Ga_Si at the Pt2Si(001)/Si(001) interface, 0.84×10¹⁴ cm⁻²
functional: r2SCAN
remark: another sort of site lies lower; an idealized interface; this method failed its lab check
electron Schottky barrier height shift, doped minus undoped: 0.07 eV

Cl as an interstitial at the interface of TiSi(001) on Si(111), 1.95×10¹⁴ per cm²
functional: HSE06
remark: another sort of site lies lower; a lone dopant may differ; an idealized interface; the same calculation in r2SCAN failed its lab check
electron Schottky barrier height shift, doped minus undoped: -0.21 eV

Te in place of As at the interface of Au(001) on GaAs(001), 1.56×10¹⁴ per cm²
functional: HSE06
remark: a coarse k-mesh; a lone dopant may differ; an idealized interface; the same calculation in r2SCAN failed its lab check on Si and Ge
electron Schottky barrier height shift, doped minus undoped: -0.36 eV

interfacial Si_In in TiN(001)/InP(001), 0.72×10¹⁴ cm⁻²
functional: r2SCAN
remark: the Fermi level reaches a band edge; an idealized interface; this method failed its lab check on Si and Ge
electron Schottky barrier height shift, doped minus undoped: -0.45 eV

Au(001) contact on InP(001) with In replaced by Mg at the interface, 1.43×10¹⁴ cm⁻²
functional: r2SCAN
remark: a lone dopant may differ; an idealized interface; this method failed its lab check on Si and Ge
electron Schottky barrier height shift, doped minus undoped: 0.17 eV

MoSi2(110)/Si(111) junction with Pt replacing Mo at the interface, 1.95×10¹⁴ cm⁻²
functional: HSE06
remark: another sort of site lies lower; a nearly equal site gives another shift; this method puts another site lower; a lone dopant may differ; an idealized interface; the same calculation in r2SCAN failed its lab check
electron Schottky barrier height shift, doped minus undoped: -0.11 eV

S in place of Si at the interface of C49-TiSi2(010) on Si(001), 1.69×10¹⁴ per cm²
functional: HSE06
remark: a nearly equal site gives another shift; an idealized interface; the same calculation in r2SCAN failed its lab check
electron Schottky barrier height shift, doped minus undoped: -0.03 eV

interfacial Se occupying the N site at the Pt(311)/GaN(10-10) contact, 0.67×10¹⁴ cm⁻²
functional: r2SCAN
remark: an idealized interface; this method failed its lab check on Si and Ge
electron Schottky barrier height shift, doped minus undoped: -0.17 eV